We ran SOGGA on a neutral selenium vacancy (V_Se) in NaZnSeH (R3̄m, no. 166) (32-atom cell, from the pure elements) and found that its formation energy is 3.49 eV.

When a neutral aluminum vacancy (V_Al) (site 1 of 2) in ordered Ga₀.₂₅Al₀.₇₅N (I4̄2m, no. 121) (40-atom cell, from the pure elements) is calculated with r²SCAN, the formation energy is 9.43 eV.

When a neutral N interstitial in ZrCoGa2 (Cmcm) (32-atom cell, from the pure elements) is calculated with HSE06 (remark: doubtful: it includes the strain energy of another functional's geometry), the formation energy is 0.29 eV.

We ran HSE06 on a neutral W-on-Nb antisite (site 2 of 5) in Nb14WZn (P4/mmm) (32-atom cell, from the pure elements) (remark: doubtful: it includes the strain energy of another functional's geometry) and found that its formation energy is 0.15 eV.

We ran LDA on a neutral mercury antisite on the cadmium site (Hg_Cd) in CdHg₄As₂I₄ (P2₁, no. 4) (44-atom cell, from the pure elements) (remark: doubtful: it includes the strain energy of another functional's geometry) and found that its formation energy is 0.73 eV.

When a neutral Zr-on-Hf antisite in Hf3Zr3NiSb2 (P31m) (27-atom cell, from the pure elements) is calculated with HSE06 (remark: doubtful: it includes the strain energy of another functional's geometry), the formation energy is -0.04 eV.

When a neutral gallium vacancy (V_Ga) (site 6 of 7) in Ga₇P₆Sb (R3m, no. 160) (42-atom cell, from the pure elements) is calculated with PBEsol+D3(BJ) (remark: doubtful: it includes the strain energy of another functional's geometry), the formation energy is 3.98 eV.

We ran PBEsol on neutral nitrogen in an interstitial position (Nᵢ) in IrRh₂Al₈ (P1, no. 1) (33-atom cell, from the pure elements) and found that its formation energy is -0.07 eV.

When a neutral lithium vacancy (V_Li) (next to 3 Li and 3 N) in Li₆NCl₃ (P3̄m1, no. 164) (40-atom cell, from the pure elements) is calculated with PBEsol, the formation energy is 1.41 eV.

When a neutral Se-on-Sb antisite in In3SbSe2 (I4/mmm) (30-atom cell, from the pure elements) is calculated with PET-OMAD-S (machine-learned potential), the formation energy is -0.77 eV.

When a neutral silicon vacancy (V_Si) (site 5 of 7) in GeSi₁₃ (Imm2, no. 44) (70-atom cell, Ge-rich) is calculated with PBEsol, the formation energy is 3.23 eV.

When a neutral O vacancy in Sr2FeNiO6 (Fm-3m) (40-atom cell, from the pure elements) is calculated with r²SCAN (remark: doubtful), the formation energy is 0.30 eV.

When neutral boron in an interstitial position (Bᵢ) in Ta₅NbMo₆ (Immm, no. 71) (24-atom cell, from the pure elements) is calculated with HSE06 (remark: doubtful: it includes the strain energy of another functional's geometry), the formation energy is 0.84 eV.

When a neutral zinc vacancy (V_Zn) (11-fold site) in Au₆Zn₈Sn (R3̄, no. 148) (30-atom cell, from the pure elements) is calculated with PBEsol, the formation energy is 0.92 eV.

When a neutral Br vacancy in CaInClBr2 (Cmcm) (30-atom cell, from the pure elements) is calculated with rVV10, the formation energy is 4.13 eV.

When neutral interstitial aluminum (Alᵢ) in ordered In₀.₅Al₀.₅Sb (Pm, no. 6) (48-atom cell, from the pure elements) is calculated with PBEsol (remark: doubtful), the formation energy is 1.69 eV.

When a neutral aluminum antisite on the scandium site (Al_Sc) (site 1 of 3) in ordered Sc₀.₅Al₀.₅N (P4mm, no. 99) (48-atom cell, from the pure elements) is calculated with r2SCAN+D3(BJ)-ATM, the formation energy is 1.22 eV.

We ran vdW-DF2 on neutral interstitial nitrogen (Nᵢ) in Hf₅ZrN₆ (R32, no. 155) (48-atom cell, from the pure elements) (remark: doubtful: it includes the strain energy of another functional's geometry) and found that its formation energy is 3.75 eV.

When a neutral H interstitial in MoSi (P4/nmm) (32-atom cell, Mo-rich) is calculated with HSE06 (remark: doubtful: it includes the strain energy of another functional's geometry), the formation energy is 0.38 eV.

We ran r²SCAN on a neutral arsenic vacancy (V_As) (site 4 of 4) in RbCdGeAs₂ (P1̄, no. 2) (40-atom cell, from the pure elements) and found that its formation energy is 1.75 eV.

We ran HSE06 on neutral boron in an interstitial position (Bᵢ) in Ca₂Ir₃PdGe₄ (P4̄m2, no. 115) (30-atom cell, from the pure elements) (remark: doubtful: it includes the strain energy of another functional's geometry) and found that its formation energy is 1.23 eV.

When neutral interstitial tantalum (Taᵢ) in La₂TaN₃O (Immm, no. 71) (35-atom cell, from the pure elements) is calculated with HSE06 (remark: doubtful: it includes the strain energy of another functional's geometry), the formation energy is 4.44 eV.

We ran MACE-MPA-0 (machine-learned potential) on a neutral niobium vacancy (V_Nb) in NbNi₂ (I4/mmm, no. 139) (27-atom cell, Ni-rich) and found that its formation energy is 2.43 eV.

When a neutral antimony antisite on the tellurium site (Sb_Te) (site 1 of 3) in Sb₂SeTe₂ (P1̄, no. 2) (30-atom cell, from the pure elements) is calculated with rev-vdW-DF2 (remark: doubtful: it includes the strain energy of another functional's geometry), the formation energy is 0.76 eV.